Hf<sub>2</sub>ZrTiSe<sub>8</sub> in P2, 2D form, 2-layer slab
functional: r2SCAN+D3(BJ)
energy of cleavage: 0.4 J m-2

SrI<sub>2</sub> in R-3m, 2D form, 3-layer slab
functional: rVV10
energy of cleavage: 0.2 J m-2

ZrSeTe in Cm, sheet, 1 layer
functional: rVV10
energy of cleavage: 0.4 J m-2

ordered In<sub>0.875</sub>Ga<sub>0.125</sub>Se in Cm, 2D form, 2-layer slab
functional: r2SCAN+D3(BJ)
energy of cleavage: 0.3 J m-2

CoC<sub>4</sub>N<sub>2</sub>H<sub>8</sub>O<sub>4</sub> in C2/m, 2D form, 1 ML
functional: r2SCAN+rVV10
energy of cleavage: 0.5 J m-2

WMoSTe<sub>3</sub> in P2<sub>1</sub>/m, 2D form, 2-layer slab
functional: r2SCAN+rVV10
energy of cleavage: 0.4 J m-2

NbS<sub>2</sub>H in R3m, 2D form, 4-layer slab
functional: r2SCAN+D3(BJ)
energy of cleavage: 0.4 J m-2

SiC in R3m, 2D form, 2-layer slab
functional: rVV10
energy of cleavage: 0.5 J m-2

Bi2Sb4SeTe8 in Cm, sheet, 1 layer
functional: HSE06+D3
energy of cleavage: 0.2 J m-2

TeSe<sub>2</sub> in R-3m, 2D form, 5-layer slab
functional: rVV10
energy of cleavage: 0.4 J m-2

YI<sub>3</sub> in R-3, 2D form, 2-layer slab
functional: MACE-MPA-0+D3(BJ) (machine-learned potential)
energy of cleavage: 0.2 J m-2

1T'-WTe2 in P21/m, sheet, 1 layer
functional: r2SCAN+D3(BJ)
energy of cleavage: 0.4 J m-2

ZrSnS<sub>3</sub>Se in Pmn2<sub>1</sub>, 2D form, 2-layer slab
functional: PET-OMat-S+D3(BJ) (machine-learned potential)
energy of cleavage: 0.4 J m-2

Ta<sub>2</sub>NiS<sub>4</sub> in P-3m1, 2D form, 1 ML
functional: r2SCAN+rVV10
remark: doubtful
energy of cleavage: 0.4 J m-2

ordered ZrSe<sub>1.5</sub>Te<sub>0.5</sub> in Cc, 2D form, 2-layer slab
functional: HSE06+D3
energy of cleavage: 0.2 J m-2

Li<sub>2</sub>SeI<sub>6</sub> in R-3, 2D form, 3-layer slab
functional: MACE-MPA-0+D3(BJ) (machine-learned potential)
energy of cleavage: 0.2 J m-2